First-principles data

compound & symmetry & case & theory & remark & result \\
\hline
Au$_{8}$Pd$_{2}$Y & #12 & - & DFT-PBEsol & without LO-TO splitting & highest zone-center phonon 190 cm-1 \\
wurtzite cadmium telluride & #186 & Zr incorporated on the Cd sublattice (Zr$_{\mathrm{Cd}}$), site fraction 1/18 & DFT (LDA) & doubtful: the moment doesn't fit the electron count, so bands are partly filled on this k-mesh & net spin moment of the cell 1.747 μB; largest spin moment on one atom 0.755 μB \\
Ta2Rh & I4/mcm & (101) surface, 11.9 Å film & DFT-PBEsol & - & work function 4.52 eV \\
PtTa & #63 & - & MACE-MPA-0 (machine-learned potential) & - & formation energy -0.55 eV/atom \\
Zn$_{3}$PtLa$_{4}$ & #123 & neutral Pt vacancy (V$_{\mathrm{Pt}}$), 32-site supercell & DFT-PBEsol & - & density of states within about 0.4 eV of the Fermi level 0.942 states/eV per atom \\
Ba4Ca5 & I4/mmm & La substituting for Ba, 1 in 12 & r2SCAN+SOC & - & density of states within about 0.4 eV of the Fermi level 1.468 states/eV per atom \\
Ti$_{3}$Nb$_{2}$C$_{5}$ & #12 & (100) face, 17.8 Å thick film & DFT-PBEsol & - & work function 3.91 eV \\
Pd$_{5}$Pt$_{2}$Fe$_{2}$ & #12 & (100) face, 8.2 Å thick film & DFT-PBEsol & - & work function 4.88 eV \\
Co$_{2}$Mn$_{3}$ & #15 & - & DFT-PBEsol & - & volume 10.1 Å³/atom \\
Co$_{2}$ZrP$_{2}$ & #164 & - & DFT-HSE06 & doubtful: it includes the strain energy of another functional's geometry & formation energy -0.76 eV/atom \\
Pd$_{5}$V$_{4}$ & #139 & (001) face, 5.5 Å thick film & r2SCAN+SOC & doubtful: it includes the strain energy of another functional's geometry & surface energy 2.01 J/m2 \\
YbNi2P2 & I4/mmm & (100) surface, 11.5 Å film & DFT-PBEsol & - & work function 4.08 eV \\